Simulation summary

- Mg6Sn2Si (Immm), electrons: r2SCAN + SOC (remark: The undoped crystal's own electrons and holes change the coefficient by 10 μV/K or more up to 10¹⁸ per cm³ at 300 K, up to 10¹⁹ at 600 K and up to 10²⁰ at 900 K, and the second set's often at heavier doping and lower temperature too. Those values hang on the gap, and on giving electrons and holes the same relaxation time. r2SCAN usually makes a gap too narrow. HSE06 gives these bands a gap of 0.26 eV) S (300 K, doping 1e+18 cm⁻³) -451 μV K⁻¹, S (300 K, doping 1e+19 cm⁻³) -300 μV K⁻¹, S (300 K, doping 1e+20 cm⁻³) -152 μV K⁻¹, S (300 K, doping 1e+21 cm⁻³) -41 μV K⁻¹
- orthorhombic La<sub>2</sub>BaSe<sub>4</sub> (Cmcm), 300 K: r2SCAN+rVV10 median MFP of heat-carrying phonons 6.6 nm, median group velocity of heat-carrying phonons 1.6 km/s, κ-weighted median phonon relaxation time 4.4 ps
- hexagonal PtRhMg<sub>4</sub>Si<sub>2</sub> (P-6m2): r²SCAN superconducting T<sub>c</sub> for a Coulomb pseudopotential of 0.10 0.00 K, superconducting T<sub>c</sub> for a Coulomb pseudopotential of 0.16 0.00 K
- NO3Br (P212121): r2SCAN+rVV10 and r2SCAN (remark: signs depend on the cell's orientation) d<sub>14</sub> 0.9 pC/N, d<sub>25</sub> 1.8 pC/N, d<sub>36</sub> -19.1 pC/N
- Be2TeS (I-42d): r²SCAN Be-projected mean phonon frequency 463 cm-1, Te-projected mean phonon frequency 129 cm-1, S-projected mean phonon frequency 276 cm-1
- orthorhombic zinc nitride fluoride (Pna2<sub>1</sub>), mobile holes (h⁺): HSE06 + SOC largest ratio of power factor to scattering time at room temperature 14 ×10¹⁰ W/(m K² s), largest ratio of power factor to scattering time at 600 K 29 ×10¹⁰ W/(m K² s), largest ratio of power factor to scattering time at 900 K 36 ×10¹⁰ W/(m K² s)
- orthorhombic IrRu<sub>7</sub>O<sub>16</sub> (Immm), 300 K: r²SCAN lattice thermal conductivity 48 W m-1 K-1, lattice contribution to thermal conductivity in the isotopically pure limit 51 W m-1 K-1, phonon thermal conductivity for a grain size of 100 nm 19 W m-1 K-1, thermal diffusivity of the lattice 17 mm²/s, constant-volume heat capacity 2.83 MJ/(m³ K), anharmonic phonon linewidth as a percentage of phonon frequency (weighted by heat capacity) 0.42
- zinc blende ZnSe: r²SCAN frequency of the strongest IR mode 204 cm-1, integrated molar absorption coefficient of the strongest IR band 345 km/mol, sum of IR intensities 345 km/mol, ω<sub>LO</sub>,max 248 cm-1 [experiment: zone-centre LO phonon = 250 cm⁻¹ (300 K, Raman)]